Computed values

Within ωB97X-D3(BJ), gaseous PMe2(NiPr2)⁺ (doublet, cation of: (diisopropylamino)dimethylphosphine) is found to have a central atom–ligand distance d(P–C) of 1.806 angstrom, a phosphorus–nitrogen distance of 1.645 angstrom, a C–P–C angle of 106 deg, a smallest C–P–N bond angle of 110 deg and a largest carbon–phosphorus–nitrogen bond angle of 112 deg.

Within r2SCAN+rVV10, Mg cluster with 6 atoms on Ag(111) (lowest heaped or upright form) is found to have a closest Mg···Mg contact within the cluster of 2.93 angstrom, a shortest distance to a surface Ag atom of 2.65 angstrom, a cluster-projected net spin moment, Hirshfeld scheme of 0.0 Bohr magnetons and a cluster–substrate binding energy excluding the relaxation of the detached cluster (positive = bound) of 8.00 eV.

Within r2SCAN meta-GGA, a Ge vacancy with added H near the interface of pseudomorphic Si0.5Ge0.5 on Si(001) (3.5 Å into the Si0.5Ge0.5 from interface 1) (remark: one site in one model; this method missed its lab check) is found to have a d(Si-H), q = 0 of 1.488 angstrom, a harmonic Si-H stretch frequency at charge 0 of 2130 cm-1, an anharmonic Si–H stretching frequency, charge state 0 of 2023 cm-1, a harmonic ν̃(Si–D) for defect charge 0 of 1533 cm-1 and an anharmonic fundamental Si–²H stretch wavenumber, charge state 0 of 1478 cm-1.

Within r2SCAN+rVV10//rev-vdW-DF2, CHNC(CH3)NCH adsorbed on Al/Ru-terminated RuAl(110) (remark: the same calculation in rev-vdW-DF2 missed its lab check; some starts fell apart, so it may be short-lived; the slab's lower magnetic state isn't used) is found to have a formation energy relative to CH4(g), NH3(g) and H2(g) of 4.57 eV.

A Mo substitutional on Ti (Mo_Ti) in rutile (titanium(IV) oxide) (net spin 1 μB at charge +1 and 2 μB at charge 0) was studied in HSE06 hybrid DFT (remark: depends on the cell's size; the host also self-traps holes; such values missed their lab check), where its PL FWHM (0 K, hole capture, initial charge 0) equals 0.44 eV.

Within r2SCAN+rVV10, the reaction Si-O + H2S → Si-SH + H-O of one molecule with one Si-O bond in H-containing amorphous SiOCN (11 at.% H, simulated as Si40O40N18C10H14) (at one 1.62 Å bond picked as typical, with the attacked Si bonded to 3 O and 1 N, and the leaving O to 2 Si at an angle of 120° to the bond) (remark: this method missed its lab check on reaction energies; the glass is a bond-switching model; the attacked bond doesn't fully break) is found to have an energy of the product minus that of the free molecule plus the empty glass of 1.86 eV.

An F atom (bonded to Si, and to Hf of the surface; F-Si 1.80 Å, F-surface Hf 2.19 Å) of intact adsorbed SiF4 on clean (-111) face of HfO2 in the monoclinic phase (coverage 0.76 per nm²) was studied in r2SCAN+rVV10 (remark: at best metastable, as a reacted form is lower), where its vertical offset Δz from the highest non-H atom of the pre-adsorption surface equals 1.2 angstrom.

Within r2SCAN on HSE06 geometries, a Mg–S defect pair (Mg_C–S_C) in diamond (carbon) (charge -1, spin 1/2, about Cs symmetry, nucleus: Mg with 9 C at 1.80 to 2.34 Å and 1 S at 2.12 Å, part of the defect, 2.12 Å from the atom with the most spin) (remark: this charge is never the stable one; probably depends on the cell's size) is found to have a ²⁵Mg quadrupolar coupling constant C_Q of 32.3 MHz and a N↑ − N↓ in the atom's Voronoi cell of 0.001 electrons.

A surface Co atom (bonded to H and 9 Co; level with the adsorbate-free surface's top heavy atom; one of 2 alike) beside the adsorbed product of the step OMe* → H2C=O* + H* (earlier: OMe is adsorbed alone) on Co(0001) (clean surface) (coverage 1.19 per nm²) was studied in r2SCAN on r2SCAN+rVV10 geometries (remark: the product may have lower forms), where its atoms-in-molecules (AIM) charge on Co in the ground state equals 0.08 e, its Q_Bader of Co (final state, incl. core-hole charge) equals -0.05 e, its ground-state spin moment on the cobalt atom equals 1.84 Bohr magnetons and its spin magnetic moment localised on the cobalt site with the core-level vacancy present equals 0.48 Bohr magnetons.

Within HSE06 hybrid DFT, a Hg substitutional on Ge (Hg_Ge) in rutile germanium(IV) oxide (net spin 1 μB at charge -1 and 0 μB at charge -2) (remark: from an extrapolated curve; such barriers missed their lab check, and real ones can be far lower) is found to have a height of the crossing point above the initial-state minimum in the configuration coordinate diagram, hole capture at q = -2 of 0.67 eV.

The band of the symmetric Si-C stretch of CH3 bonded to Si (mixed with the symmetric Si-O stretch of O bonded to two Si; the lower in wavenumber of 2 such; one mode per cell) at the reacting site after the step O-H* + SiMe3(NMe2) → O-SiMe3* + HNMe2 on Si0.5Ge0.5(100) bearing OH at the Si end and H at the Ge end of each dimer, zigzagging along the dimer row (1.2 nm² cell) was studied in DFT (PBEsol) (remark: one random arrangement of the alloy; the product may have lower forms), where its mean bond distance of the stretching bonds equals 1.870 angstrom.

An O atom (bonded to 3 In; 3.93 Å from the defect) at interstitial H (charge -1; as H on metal; nearest metals In at 1.8 Å, In at 2.0 Å, In at 2.1 Å, Ga at 3.2 Å and In at 3.5 Å) in amorphous In-Ga oxide (In:Ga = 2:1) was studied in r2SCAN meta-GGA (remark: such values missed their lab check; a learned potential made the glass; usually not the lowest form at this charge), where its NQCC C_Q for ¹⁷O equals 5.26 MHz and its η (EFG) equals 0.66.